Calculated properties

Calculations on a surface Ir atom (bonded to O and 9 Ir, and to Cl of the adsorbate; 1.2 Å below the adsorbate-free surface's top heavy atom) beside reacted MoOCl4 (split into Cl3MoO (on Ir and O) and Cl (on Ir)) on (111) surface of iridium with 25% of its fcc hollows occupied by oxygen in a 2×2 superstructure (coverage 0.98 per nm²) with r2SCAN+rVV10 (remark: other products may be lower) yield an internuclear distance of the iridium-oxygen bond of 2.05 Å, a shortest Ir–Ir bond length of 2.64 Å, a largest bonded Ir–Ir distance of 2.87 Å and a length of the Ir-Cl bond to the adsorbed species of 2.54 Å.